DFT results

rock-salt SnAs (Fm-3m) by HSE06 (remark: not checked against measurements) => ρ₀λ product (constant mean free path approximation) 9.60 ×10⁻¹⁶ Ω m²